Computed values

When Ni replacing Fe in monoclinic AlCo₂FeC [P2/m] (site fraction 1/6) is calculated with r2SCAN, the unit-cell edge length a is 3.727 angstrom, the cell parameter along the b axis is 3.755 angstrom, the c lattice constant is 3.755 angstrom, the average of the 2 shortest interatomic distances from the doping site is 1.856 angstrom and the relative change in volume per atom is -0.206 %.

We ran HSE06 on Sc2Ni3Si [P63/mmc] (remark: doubtful: it includes the strain energy of another functional's geometry) and found that its ΔHf is -0.74 eV/atom.

When rhombohedral CuBaF₆ [R3̄m] is calculated with r2SCAN, the V/N is 13.6 Å^3/atom.

We ran HSEsol on cubic YbCsBr₃ [Pm3̄m] (remark: 4f levels left out) and found that its calculated largest Eg near the Fermi energy is 5.606 eV and its calculated E_gap (HOMO-LUMO) is 5.606 eV.

When the (100) tetragonal SnMnTl₂Te₄ surface [I4̄2m] (8.4 Å thick) is calculated with HSE06 (remark: not the ground state), the nearest-neighbor distance averaged over all atoms is 2.945 angstrom, the film thickness (nucleus to nucleus) is 7.370 angstrom and the shortest nearest-neighbor distance is 2.735 angstrom.

When the (010) monoclinic Ga₂Si₂O₇ surface [P2₁/c] (14.1 Å thick) is calculated with HSE06, the ionization potential is 8.92 eV.

We ran PET-OMAD-S (machine-learned potential) on the (100) surface of ZrAg2 [I4/mmm] (8.8 Å film) and found that its surface energy γ is 1.77 J/m².

When Sc replacing Mo (site 1 of 2) in δ3-MoN (site fraction 1/16) is calculated with PBEsol (remark: doubtful: a reported test of magnetic order or of stability may not show what is said of it), the substitution energy E_sub is -2.13 eV.

When Si replacing Sn in monoclinic SnGe₅ [P2₁/m] (site fraction 1/8) is calculated with r2SCAN+SOC, the density of states within about 0.4 eV of the Fermi energy is 0.038 states/eV per atom.

When Nb replacing Hf (6-fold site) in tetragonal Hf₃Si₂ [P4/mbm] (with 8.33% niobium) is calculated with LDA, the density of states within about 0.4 eV of the Fermi energy is 0.603 states/eV per atom.

When the (112̄0) rhombohedral InMg₂N surface [R3̄m] (4.8 Å thick) is calculated with r2SCAN+D3(BJ)-ATM, the surface energy γ is 1.42 J/m².

We ran r2SCAN on Na replacing Co in D019 Co₃Mo (site fraction 1/18) (remark: doubtful) and found that its substitution energy E_sub is 3.79 eV.

When the (111) cubic PtLi₂H₆ surface [Fm3̄m] (11.4 Å thick) is calculated with HSE06, the electron affinity (EA) is 2.60 eV.

When orthorhombic Sc₂S₂BrI [Pmm2] is calculated with r2SCAN+D3(BJ), the calculated minimum direct energy gap is 2.107 eV.

When orthorhombic InGeGaTe₃ [Fmm2] is calculated with HSE06, the V/N is 28.0 Å^3/atom.

When P replacing O (5-fold site) in perovskite ScLaO₃ (with 4.17% phosphorus) is calculated with vdW-DF-cx, the total magnetic moment per cell is 1 Bohr magnetons and the maximum spin magnetic moment on a single atom is 0.494 Bohr magnetons.

We ran HSE06 on the (110) orthorhombic VMgO₃ surface [Cmcm] (18.6 Å thick) and found that its surface energy γ is 1.28 J/m².

When the (100) surface of SnPtO4 [Cmmm] (13.1 Å film) is calculated with BEEF-vdW, the calculated band gap Eg is 0.00 eV.

We ran HSE06 on hexagonal Ga₃IrY₂ [P6₃/mmc] and found that its density of states within about 0.4 eV of the Fermi energy is 0.221 states/eV per atom.

When rhombohedral V₂SrBa₂O₈ [R3̄m] is calculated with HSE06, the density is 4.890 g/cm^3, the nearest-neighbor distance averaged over all atoms is 1.898 angstrom, the unit-cell edge length a is 5.766 angstrom, the c lattice constant is 20.95 angstrom, the average bond length from Ba to its 6 closest atoms is 2.812 angstrom and the average bond length from Sr to its 6 closest atoms is 2.661 angstrom.

We ran LDA on the (112̄0) rhombohedral ZnYAsO surface [R3̄m] (9.8 Å thick) and found that its ionization potential is 4.19 eV.

We ran r2SCAN on Zn replacing Ga in tetragonal NbGaO₄ [I4̄] (site fraction 1/4) and found that its total magnetic moment per cell is 1 Bohr magnetons and its maximum spin magnetic moment on a single atom is 0.108 Bohr magnetons.

We ran r2SCAN+D3(BJ)+SOC on a neutral N interstitial in Ca2Cu3AlGe4 [P-4m2] (30-atom cell, from the pure elements) (remark: doubtful: it includes the strain energy of another functional's geometry) and found that its E_f is 0.91 eV.

We ran r2SCAN on tetragonal ScBaSi [P4/nmm] and found that its unit-cell edge length a is 4.849 angstrom, its c lattice constant is 7.451 angstrom, its density is 3.987 g/cm^3, its nearest-neighbor distance averaged over all atoms is 3.000 angstrom and its shortest nearest-neighbor distance is 2.767 angstrom.